Calculated properties

Compound	Symmetry	System	Theory	Remark	Substitution energy E_sub [eV]
Pt9In2Bi	P4/mmm	As substituting for Bi, 1 in 4	PBEsol	-	0.13
tetragonal SrGaSi	I41md	barium replacing strontium, 1 in 10	OFR2	doubtful: it includes the strain energy of another functional's geometry	0.23